According to r2SCAN ΔSCF on r2SCAN+rVV10 geometries, a Cl atom (in Cl2HSi; bonded to Si; one of 2 alike) of reacted SiHCl3 (split into Cl2HSi (on Si) and Cl (on Si)) on pristine p(2×2)-reconstructed Si(100) with buckled dimers (adsorption density 0.85 nm⁻²) (remark: its lab check passed, but had no case like this; other products may be lower) has a Cl 2p3/2 binding energy (referenced to the vacuum level of the adsorbate-free surface, calibrated to one measured line) of 204.81 eV. At the PBEsol ΔSCF on r2SCAN+rVV10 geometries level, a Cl atom (in Cl2Zr; bonded to Zr) of the adsorbed product of the step O-H* + O-ZrCl3* → (O)2ZrCl2* + HCl (earlier: ZrCl4 binds at O-H and loses Cl as HCl) on hydroxylated α-Al2O3(0001) termination with 15.3 μ-OH/nm² (adsorption density 0.73 nm⁻²) (remark: its lab check passed, but had no case like this; the product may have lower forms) shows a Cl 2p3/2 binding energy (referenced to the vacuum level of the adsorbate-free surface, calibrated to one measured line) of 202.28 eV.